DFT results

Task: estimate the DFT (r2SCAN) result for the point defect Hg_Al (site 1 of 3) in ScAlN₂ (space group P2/m) (substituted fraction x = 1/8).
Answer: a 5.284 Å, lattice parameter b 3.088 Å, lattice parameter c 10.37 Å, average distance from the dopant site to its 6 nearest neighbors 2.365 Å and ΔV_atom/V_atom 4.624 %